Sn7Rh2Pr3 (Cmmm, #65)
functional: Meep, on r2SCAN
WGP extinction ratio at 193 nm: 15.3 dB
wire-grid polarizer transmittance at 193 nm: 30 %

PbLa2HO (I-4m2, #119)
functional: Meep, on r2SCAN+rVV10
WGP extinction ratio at 193 nm: 18.1 dB
wire-grid polarizer transmittance at 193 nm: 26 %

K2Ba2Pt (R-3m)
functional: Meep, on r2SCAN
WGP extinction ratio at 193 nm: -0.2 dB
wire-grid polarizer transmittance at 193 nm: 25 %

Ni3(AsO4)2 (Cmce)
functional: Meep, on r2SCAN+U with the gap of HSE06
WGP extinction ratio at 193 nm: 19.6 dB
wire-grid polarizer transmittance at 193 nm: 38 %

cation-ordered wurtzite WZn3N4
functional: Meep, on r2SCAN with the gap of HSE06
WGP extinction ratio at 193 nm: 36.6 dB
wire-grid polarizer transmittance at 193 nm: 21 %

Zr2Ba3O7 (I4/mmm, #139)
functional: Meep, on r2SCAN with the gap of HSE06
WGP extinction ratio at 193 nm: 21.0 dB
wire-grid polarizer transmittance at 193 nm: 25 %

AlGaZnS4 (I-4, #82)
functional: Meep, on r2SCAN with the gap of HSE06
WGP extinction ratio at 193 nm: 34.6 dB
wire-grid polarizer transmittance at 193 nm: 18 %

Pb2CoLa6 (Fm-3m, #225)
functional: Meep, on r2SCAN
WGP extinction ratio at 193 nm: 6.1 dB
wire-grid polarizer transmittance at 193 nm: 27 %

delafossite CuAlO2 (R-3m)
functional: Meep, on r2SCAN+U with the gap of HSE06
WGP extinction ratio at 193 nm: 14.7 dB
wire-grid polarizer transmittance at 193 nm: 25 %

Al2Nb5C3 (R-3m, #166)
functional: Meep, on r2SCAN+rVV10
WGP extinction ratio at 193 nm: 24.2 dB
wire-grid polarizer transmittance at 193 nm: 32 %

Sn2Sr3O7 (Cmcm, #63)
functional: Meep, on r2SCAN with the gap of HSE06
WGP extinction ratio at 193 nm: 7.2 dB
wire-grid polarizer transmittance at 193 nm: 64 %

MgTb2Ge3 (Pnma, #62)
functional: Meep, on r2SCAN
WGP extinction ratio at 193 nm: 16.1 dB
wire-grid polarizer transmittance at 193 nm: 30 %

SnGeTe2 (Pm)
functional: Meep, on r2SCAN+rVV10 with the gap of HSE06
WGP extinction ratio at 193 nm: 11.4 dB
wire-grid polarizer transmittance at 193 nm: 27 %

Pt4Y (Imma, #74), gap: HSE06, wavelength: 193, period: 100, width: 30, height: 150
functional: Meep, on PBEsol
WGP extinction ratio at 193 nm: 18.7 dB
wire-grid polarizer transmittance at 193 nm: 30 %

GaZn2CuSe4 (I-4, #82)
functional: Meep, on r2SCAN with the gap of HSE06
WGP extinction ratio at 193 nm: 32.2 dB
wire-grid polarizer transmittance at 193 nm: 23 %

zircon VGdO4, gap: HSE06, wavelength: 193, period: 100, width: 30, height: 150
functional: an index that was given by hand
remark: with an index that was given by hand
WGP extinction ratio at 193 nm: 29.4 dB
wire-grid polarizer transmittance at 193 nm: 31 %
optical constant n of the film at a wavelength of 193 nm: 2.10
Im(ñ) of the film at 193 nm: 0.95